Computed values

Within GGA-PBEsol, an As atom occupying a Ga lattice site in gallium phosphide (zero net charge) (remark: from a small supercell, whose images affect the defect strongly; the force constants are rough) is found to have a stretching force constant between As and P (the 4 nearest P) of 4.2 eV/Å².